Simulation summary

Compound & Space group & Method & DFT-RPBE adsorption energy Ead of molecularly adsorbed H2O [eV] \\
\hline
WMo2NiB3 (130) surface & No. 63 & RPBE & -0.46 \\